Calculated properties

crystal	space group	case	method	remark	result
SrLa2PbO6	R-3	-	PBEsol+D3	-	mean atomic volume 16.5 Å^3/atom
Cu2HPSe4	P1	-	GW (G0W0 from r2SCAN)	-	computed electronic band gap 1.04 eV
Al<sub>8</sub>PAs<sub>5</sub>Sb<sub>2</sub>	R3m	-	hybrid DFT (HSE06)	-	a-axis length 4.080 Å; cell parameter along the c axis 80.14 Å; density ρ 3.728 g/cc; average nearest-neighbor distance 2.466 Å; shortest As–X distance (X in the first shell) 2.455 Å; longest As bond length in the first coordination shell 2.485 Å
Ru3Pt2NiAl2	P4/mmm	+1.8% shear strain between [001] and [110]	DFT (r2SCAN)	-	electronic density of states near the Fermi level (within about 0.2 eV) 0.921 states/eV per atom; ΔE vs. the undeformed cell 2.338 meV atom⁻¹; σ<sub>shear</sub> 3.103 GPa
Ba2LaTaO6	R-3	-	MACE-MPA-0 (machine-learned potential)	-	mean atomic volume 16.6 Å^3/atom
Ag<sub>4</sub>Ir<sub>5</sub>	I4/mmm	in the Ag<sub>4</sub>Cu<sub>5</sub> lattice	DFT-PBEsol	-	computed electronic band gap 0.00 eV
Ge<sub>5</sub>Si<sub>2</sub>C<sub>7</sub>	R3m	-	r2SCAN+rVV10	-	electronic density of states near the Fermi level (within about 0.4 eV) 0.162 states/eV per atom
C<sub>14</sub>H<sub>8</sub>S<sub>6</sub>	P2<sub>1</sub>/c	1 GPa	r2SCAN+D3(BJ)	-	longest C bond length in the first coordination shell 1.436 Å; ΔV/V -6.215 %
Hf<sub>3</sub>TiC<sub>2</sub>S<sub>2</sub>	P-6m2	-	DFT (LDA)	doubtful: it includes the strain energy of another functional's geometry	ΔE<sub>f</sub> -1.56 eV atom⁻¹
TiReS<sub>3</sub>Se	R3m	-	rVV10	-	computed electronic band gap 0.00 eV
Y<sub>4</sub>BiS<sub>3</sub>	I4/mmm	-	hybrid DFT (HSE06)	-	compression modulus 83 GPa
Rh<sub>4</sub>NiPtAl<sub>6</sub>	C2/m	-	DFT (r2SCAN)	-	ΔE<sub>f</sub> -1.04 eV atom⁻¹
C10H6S2	P-1	-	DD-r2SCANH	-	computed minimum direct energy gap 4.297 eV
ZrTe<sub>5</sub>	Cmcm	-3% equibiaxial strain in (001), other strain components zero	MACE-MPA-0+D3(BJ) (machine-learned potential)	-	ΔE vs. the undeformed cell 11.76 meV atom⁻¹; ⟨σ<sub>∥</sub>⟩ (tension positive) -1.993 GPa
PtCu3	Pm-3m	-1% biaxial strain in the (110) plane	hybrid DFT (HSE06)	-	mean atomic volume 12.7 Å^3/atom
TbPtC<sub>2</sub>	Amm2	-2% uniaxial strain parallel to [100]	DFT-PBEsol	-	computed electronic band gap 0.00 eV